Crystal, Space group, Case, Method, Remark, Highest optical phonon frequency at Γ [cm⁻¹]
KTaAs2, "I-42d, #122", +0.8% biaxial strain in the (001) plane, PET-OMat-S (machine-learned potential), without LO-TO splitting, 285
In2AlPSb2, Cm, at 4 GPa, PBEsol, without LO-TO splitting, 441
GeSi7C2, "R3m, #160", -3% biaxial strain in the (0001) plane, PBEsol, without LO-TO splitting, 748
Cd3Zn5S5Se3, P3m1, on the lattice of Mg3Zn5S5Se3, r²SCAN, without LO-TO splitting, 354
CuPt-ordered GaAlAs2, "R3m, #160", at 2 GPa, r²SCAN, without LO-TO splitting, 375
TaMo2SiC4, "P3m1, #156", -, PBEsol, without LO-TO splitting, 733
CaSi2O5, "C2/c, #15", on the lattice of CaGe2O5, r2SCAN+D3(BJ)-ATM, without LO-TO splitting, 901
CsVN2, Fd-3m, -, HSE06, without LO-TO splitting, 1071
NbCd3, Pm-3m, -, PET-OMAD-S (machine-learned potential), without LO-TO splitting, 186
CoAsO4, "C2/m, #12", at 2 GPa, r2SCAN+D3(BJ), without LO-TO splitting, 695
CsSiSe3, "P-1, #2", -, PBEsol, without LO-TO splitting, 458
Sc3Co, "P63/mmc, #194", -, PBEsol, without LO-TO splitting, 275
CaAgO2, "P4/mmm, #123", -, HSE06, without LO-TO splitting, 626
Rb2ZrCl4Br2, I4/mmm, on the lattice of Rb2TiCl4Br2, PBEsol, without LO-TO splitting, 315
4H-elemental silver, "P63/mmc, #194", -1% biaxial strain in the (0001) plane, PBEsol, without LO-TO splitting, 179
Be4IrIn, F-43m, -, SevenNet-0+D3(BJ) (machine-learned potential), without LO-TO splitting, 735